DFT results

Compound; Symmetry; Case; Functional; Remark; Highest optical phonon frequency at Γ [1/cm]
HfZr2SnO8; P-4m2; -; MACE-MPA-0 (machine-learned potential); without LO-TO splitting; 640
MgHgZn2; Fm-3m; at the lattice parameters of MgAuZn2; DFT (PBEsol); without LO-TO splitting; 252
Pb2TiRuO6; Pmm2; -; SevenNet-0 (machine-learned potential); without LO-TO splitting; 575
WMoO6; P4/n; -; vdW-DF-cx; without LO-TO splitting; 1026